{"formula": "Cd1 Mn1 O3", "sg": "Pnma", "xc": "PBE", "crystallographic density D_x [g/cm^3]": 6.81, "energy relative to competing phases [meV per atom]": 101, "cohesive energy E_c [eV/atom]": 4.18}
{"formula": "Ag1 Cl1 Hg2 O2", "sg": "P6222", "xc": "HSE06", "calculated E_g^dir [eV]": 1.58}